Calculated properties

Within PBEsol, Sc2InAl2N5 [R-3m] (+2% uniaxial strain along [0001], other dimensions held) is found to have an E<sub>strain</sub> of 5.794 meV atom⁻¹ and a σ (uniaxial, tension positive) of 9.095 GPa. Within PBE, SrCaPt3O8 [R3m] (-0.8% uniaxial strain along [11-20]) is found to have a hole conductivity effective mass (directional harmonic mean) of 2.745 m₀, an E<sub>strain</sub> of 0.466 meV atom⁻¹ and a σ (uniaxial, tension positive) of -1.207 GPa.